First-principles data

[transition-state theory on rev-vdW-DF2//r2SCAN+rVV10 (no better than guessing on published processes)] bare W(110) versus amorphous Si3N4 with 4.3 NH2 and 4.3 NH per nm², initial uptake of Mo(CO)6 after the inhibitor trimethylamine (100 Pa; a full layer wherever it stays), precursor at 10 Pa (remark: this method missed its lab check on sticking probabilities; first steps on ideal surfaces, not a film's selectivity; one patch of a glass that a learned potential made; the slab has a lower form; this approach missed its lab check on selectivity; uptake on W(110) is rough): decadic logarithm of the uptake rate ratio r(W(110))/r(Si₃N₄) at 150 °C = 0.5, decadic logarithm of the uptake rate ratio r(W(110))/r(Si₃N₄) at 250 °C = 0.0, decadic logarithm of the uptake rate ratio r(W(110))/r(Si₃N₄) at 350 °C = -0.3
[ωB97M-V//r2SCAN+rVV10 with a CCSD(T) cluster correction] methylated amorphous SiO2 (a model of SiOCH), with 2.8 Si-CH3 and 1.4 OH per nm², reaction O-H* + AlEt3 → O-AlEt2* + C2H6 (AlEt3 = triethylaluminium), 1.45 nm² cell (remark: r2SCAN+rVV10 missed its lab check on barriers; one patch of a glass that a learned potential made; the slab may have a lower form): transition-state energy relative to the separated reactants = -0.69 eV
[r²SCAN] Te-doped GaN (P63mc, 2.78% of N sites substituted, 1.2×10²¹ cm⁻³), periodically repeated neutral dopants, lattice constants fixed at the undoped r2SCAN values, no SOC (remark: the same calculation in HSE06 missed its lab check): electron optical effective mass = 0.477 mₑ, Drude plasma frequency = 1.88 eV
[ωB97M-V/SMD//B3LYP-D4] Si–F bond scission by OH⁻(aq) in the Si(SiH₃)₃–F cluster representing a halogen-etched Si surface, 1 further explicit water, etchant at 1 mol/L, associative path (remark: this method missed its lab check; with so few waters the separated reactants lie too high, so the etchant seems too reactive): electronic energy of the reactant complex relative to the isolated reactants = -15.8 kJ mol⁻¹, electronic energy of the adduct intermediate relative to the separated reactants = -97.7 kJ mol⁻¹, electronic energy of the second transition state (Si–F bond breaking) with respect to the isolated reactants = -92.5 kJ mol⁻¹, electronic energy of the exit-channel complex relative to the separated-reactant asymptote = -100.3 kJ mol⁻¹
[HSE06-D3(BJ)//r2SCAN+rVV10] a-Ta₂O₅ with a surface OH coverage of 4.7 per nm², reaction O-H* + Ru(EtCp)2 → O-Ru(EtCp)* + EtCpH (Ru(EtCp)2 = bis(ethylcyclopentadienyl)ruthenium) at a full inhibitor layer of acetylacetone (enol) (bound by Hacac + OH* → C5H7O2* + H2O; 3.1 per nm²), less one molecule per cell,, A = 1.27 nm² per cell (remark: not checked against measurements; a lower path may exist; one patch of a glass that a learned potential made; the slab has a lower form): transition-state energy relative to the separated reactants = 1.39 eV, E_a from the adsorbed state = 2.59 eV, ΔE_TS, inhibited minus uninhibited surface, each at its best site = 1.30 eV
[ωB97X-D3(BJ)] gaseous AlBr3(thf)⁻, doublet, in loosely held pieces, anion of: tribromo(tetrahydrofuran)aluminium: zero-point energy E_ZP = 3.316 eV
[ωB97M-V/C-PCM//B3LYP-D4] Si–N bond cleavage by H2O, aided by H₂PO₄⁻(aq), in the Si(OH)₃-N(SiH₃)₂ cluster model of silicon nitride, 1 M etchant, 3 more waters treated explicitly, associative channel (remark: this method missed its lab check; the change with temperature is unreliable; ωB97M-V's Si-N barriers are far below those from measured etch rates): log10 of the Eyring rate constant per bond (s⁻¹) at 80 °C and 1 M etchant = -0.9, log10 of the Eyring rate constant per bond (s⁻¹) at 160 °C and 1 M etchant = -0.3
[r²SCAN] Ga₀.₇₅Sc₀.₂₅N in the NaCl (B1) structure containing 50% aluminum on the metal sites, stress-free, Al₂₄Sc₁₂Ga₁₂N₄₈ SQS supercell, one configuration: unit-cell dimension a = 4.218 Å
[HSE06 on r2SCAN geometries] amorphous InGaZnO4, O atom (bonded to 3 In and 1 Ga; 3.26 Å from the defect) at interstitial H (charge -1; as H on metal; nearest metals In at 1.8 Å, In at 2.0 Å, Ga at 3.0 Å, Ga at 3.0 Å and In at 3.1 Å) (remark: such values missed their lab check; a learned potential made the glass; usually not the lowest form at this charge; includes a lasting rearrangement of the glass): C_Q(¹⁷O) = 2.67 MHz
[PBE0-D3(BJ)] gas-phase reaction SiMe3(NEt2) + HF → SiMe3F + HNEt2 (remark: not checked against measurements): ΔH_298K for the reaction = -94.6 kJ mol⁻¹, reaction entropy at 298 K and 1 bar = 27 J/(mol K)
[B2GP-PLYP-D3(BJ)//ωB97X-D3(BJ)] gas-phase dissociative electron attachment e⁻ + RhCp(NCMe) → RhCp⁻ + MeCN, NCMe: acetonitrile (remark: not checked against measurements): minimum energy thermochemically required for the reaction at 0 K = 0.57 eV
[r²SCAN] cubic indium sesquioxide, Mo replacing In complexed with C replacing O (MoIn–CO), charge +1, C1 symmetry, atom: the defect's C, with 1 Mo, 3 In and 2 O as neighbours: highest local vibrational mode (LVM) frequency with only this atom allowed to move = 944 cm⁻¹, Einstein wavenumber along the intermediate principal axis (all other atoms fixed) = 444 cm⁻¹, lowest principal Einstein frequency of the atom with the rest of the lattice held fixed = 402 cm⁻¹
[rev-vdW-DF2//r2SCAN+rVV10] amorphous Si3N4 with 4.3 NH2 and 4.3 NH per nm², reaction [C5HF6O2]* + MoCl5 → Cl* + [C5HF6O2]MoCl4 at a full inhibitor layer of hexafluoroacetylacetone (enol) (bound by Hhfac + NH2* → C5HO2F6* + NH3; 1.7 per nm²), less one molecule per cell,, 1.16 nm² cell (remark: not checked against measurements; a higher saddle may lie on the way; its edge-sharing tetrahedra may be unusually reactive; one patch of a glass that a learned potential made; other bonds change too; the slab has a lower form): transition-state energy relative to the separated reactants = 0.90 eV, E_a from the adsorbed state = 1.98 eV
[PBE0-D3(BJ)//ωB97X-D3(BJ)] dissociative attachment process e + ReO₂(NH₂) → O + ReO(NH₂)⁻ in the gas phase (remark: not checked against measurements; a ground state's spin is unsure): minimum energy thermochemically required for the reaction at 0 K = 5.76 eV
[r2SCAN+rVV10] Cl-terminated Si(001)-(2×1) except at the reaction site, reaction PH2C(CH3)3(g) → PHC(CH3)3* + H* (dissociative adsorption) at the two atoms of one dimer (bare Si and bare Si), A = 2.36 nm² per surface cell: transition-state interatomic distance of the P–Si bond made in the reaction = 2.31 Å, transition-state interatomic distance of the H–Si bond made in the reaction = 1.96 Å, transition-state interatomic distance of the P–H bond broken in the reaction = 1.60 Å, lower bound on ν_imag at the transition state = 821 cm⁻¹
[DLPNO-CCSD(T)/CBS//B3LYP-D4 plus ωB97M-V/SMD solvation] aqueous reaction H2O + H8O6Si4 (SMILES O[Si]1(O)O[SiH2]O[SiH2]O[SiH2]O1) → Si(OH)3(OSiH2OSiH2OSiH2OH), undissociated solutes at 1 mol L⁻¹ in pure water, no explicit solvent molecules (remark: checked against only a few measurements): reaction free energy at 25 °C = 32.8 kJ mol⁻¹
[harmonic transition-state theory on optB88-vdW//rev-vdW-DF2] the reaction AlHI* → AlI* + H* on Al/Rh-terminated RhAl(110) (remark: the same calculation in rev-vdW-DF2 missed its lab check on barriers; a bond is so stretched that an adsorbate may be little more than its pieces): base-10 logarithm of the forward reaction rate constant in s⁻¹ at 200 °C = 13.0, base-10 logarithm of the forward reaction rate constant in s⁻¹ at 300 °C = 13.0, base-10 logarithm of the forward reaction rate constant in s⁻¹ at 400 °C = 13.0
[B2GP-PLYP-D3(BJ)//ωB97X-D3(BJ)] gas-phase dissociative electron attachment e⁻ + GaMeCl2 → GaCl2⁻ + CH3 (remark: not checked against measurements): minimum energy thermochemically required for the reaction at 0 K = 0.14 eV
[r2SCAN with half a core hole] a-InGaZnO (In:Ga:Zn = 2:2:1), O atom (of a hydroxyl; neighbours Ga at 1.83 Å (which has 4 O), In at 2.16 Å (6 O); H at 1.004 Å; 1.0 Å from the defect) at interstitial H (charge +1; as a hydroxyl; nearest metals Ga at 2.3 Å, Ga at 2.5 Å, Ga at 2.6 Å, In at 2.7 Å and In at 3.5 Å), broadening = 1 eV, energy calibrated to expt. ZnO peak (remark: not checked against measurements; a learned potential made the glass; includes a lasting rearrangement of the glass): maximum cross-section σ_max of the 1st of 4 O K-edge absorption peaks = 0.72 Mb, O K-edge absorption cross section at the 2nd of 4 peaks = 1.17 Mb, O K-edge absorption cross section at the 3rd of 4 peaks = 1.39 Mb, oxygen K-edge X-ray absorption cross section at peak 4 of 4 = 0.57 Mb
[r2SCAN+rVV10//PBE0-D3(BJ)] gas-phase reaction cyclo[CH(CH2CH3)CH2CH2CH2CH2] → cyclo[C(CH2CH3)CH2CH2CH2CH] + H2 (remark: not checked against measurements): ΔH_298K of reaction = 104.8 kJ mol⁻¹
[ωB97X-D3(BJ)] gaseous SiH(CH2CH3)(CH3)2: dipole moment = 0.65 D
[BEEF-vdW on rescaled rev-vdW-DF2 geometries] Mo in place of one Si atom in the top plane of the Si-terminated hexagonal MoSi2(10-11) surface (remark: the same calculation in rev-vdW-DF2 missed its lab check on pure metals): reaction energy ΔE for host + Mo(s) → Mo-substituted host + Si(s) = 1.69 eV, energy change on moving the impurity to this site from an equivalent site 4.5 Å below the surface = -0.61 eV
[r2SCAN ΔSCF on r2SCAN+rVV10 geometries] pristine Rh(111), Al atom (bonded to 3 C, and to 3 Rh of the surface) of intact adsorbed AlMe3, adsorbed at a surface density of 1.01 × 10¹⁴ per cm² (remark: its lab check passed, but had no case like this; its calibration, in a metal, may not carry over): Fermi-referenced Al 2p3/2 XPS binding energy calibrated to a single measured peak = 72.75 eV
[RPBE] hcp cobalt, Li substitutional (LiCo): site-projected magnetic moment at the solute, μ_solute = 0.0 Bohr magnetons, change in total magnetic moment due to the defect = -1.9 Bohr magnetons
[DD-r2SCAN] gallium(III) nitride, Pb replacing Ga (PbGa), ground-state structure at each charge state q (remark: not checked against measurements): algebraically smallest eigenvalue of P_ij, the elastic dipole tensor, in the 0 charge state (positive if the crystal expands) = 16.6 eV, middle principal value of the elastic dipole tensor P_ij at q = 0 (positive = expands the crystal) = 16.6 eV, largest eigenvalue of the defect force-dipole tensor at charge 0 (positive when the defect expands the lattice) = 17.8 eV
[ωB97M-V/SMD//B3LYP-D4] Si–C bond cleavage in Si(OH)₃-CH₂CH₂SiH₃ (SiC or SiCO cluster model) via acid hydrolysis with H₃O⁺ in water, extra explicit H2O: 3, etchant: 1 mol/L, mechanism: dissociative (remark: this method missed its lab check; no saddle was found, so a constrained structure stands in for it; probably too high, as the hydronium must stay beside the bond): ΔG(TS2, Si–O formation + H transfer) vs. separated reactants at 25 °C = 118.6 kJ mol⁻¹
[RPBE on r2SCAN geometries] orthorhombic titanium disilicide [Fddd, no. 70], vacancy-assisted Fe migration, substituting for Ti, as a complex with a vacant Ti site, axes ordered a < b < c: m_Fe, lowest-energy state = 0.0 Bohr magnetons
[r²SCAN] Σ85 (13 1 0)[001] symmetric tilt grain boundary in bcc Mo (remark: this method missed its lab check): specific grain boundary energy = 1.29 J m-2, areal excess volume = 0.12 Å
[transition-state theory on rev-vdW-DF2//r2SCAN+rVV10] bare Cu(111) surface, reaction RuO4 → RuO3* + O*, surface cell area 0.88 nm², p = 10 Pa (remark: this method missed its lab check on sticking probabilities; a higher saddle may lie on the way; the product can fall back, so it assumes a further step that takes 1 s): log10 of the net rate per site in s⁻¹ at 150 °C, for this reaction in the absence of competing ones = -3.9, log10 of the net rate per site in s⁻¹ at 250 °C, for this reaction in the absence of competing ones = -3.1, log10 of the net rate per site in s⁻¹ at 350 °C, for this reaction in the absence of competing ones = -2.5, log10 of the net rate per site in s⁻¹ at 450 °C, for this reaction in the absence of competing ones = -2.1
[RPBE//rev-vdW-DF2] Co(cyclo[C(CHCH₃)CHCHCHCH])* dissociation on Si-terminated CoSi₂(111) (forming Co* + cyclo[C(CHCH₃)CHCHCHCH]*) (remark: the program warned about an electronic state): activation energy from the adsorbed reactant = 1.42 eV
[PBEsol] polar orthorhombic (Pca21) ZrO₂ with Y on 12.5% of the cation sites and Mo on 6.25% of the cation sites, stress-free, Zr₂₆Y₄Mo₂O₆₄ SQS supercell, one configuration (remark: not checked against measurements): unit-cell dimension a = 5.291 Å, unit-cell parameter b = 5.082 Å, lattice constant c = 5.098 Å
[r²SCAN] Hf₀.₅Zr₀.₅O₂ in the polar orthorhombic Pca2_1 structure with Y replacing 6.25% and Sc replacing 6.25% of the cations, charge-balanced by vacancies on 3.12% of the O sites, zero stress, single Hf₁₄Zr₁₄Y₂Sc₂O₆₂ SQS, single domain, axis 1 ∥ long axis, axis 3 ∥ P (fluorite reference) (remark: not checked against measurements; the polar phase is strongly distorted; functionals disagree widely): piezoelectric stress coefficient e33 = 2.11 C m⁻²